We ran rSCAN on O2SSrZr (P4mm, tetragonal) and found that its hole mass (harmonic mean over directions) is 1.065 m_e.

We ran rMS-RPBEl on BrCl3Cs2F2Se (Fmm2, orthorhombic) (remark: doubtful) and found that its hole mass (harmonic mean over directions) is 3.263 m_e.